Within DFT-r2SCAN, the Nb-Al compound Nb5Al (Cmmm) is found to have a lowest optical phonon frequency at Γ (imaginary shown as negative) of 109.8 cm⁻¹.